Calculated properties

HSE06-D3(BJ)//r2SCAN+rVV10 run on α-cristobalite SiO₂(101) with 4.9 ≡Si-OH per nm² (one OH per surface Si bearing it), etch step (*O)3Si(OH) + HF(g) + NH3(g) → (*O)3SiF + H2O(g) + NH3(g) (HF replacing OH, with NH3 as the proton's relay), 1.63 nm² supercell (remark: r2SCAN+rVV10 missed its lab check on barriers; a higher saddle may lie on the way; the saddle covers only a later part of the step) finished: ΔE_TS (relative to the separated reactants) = -0.57 eV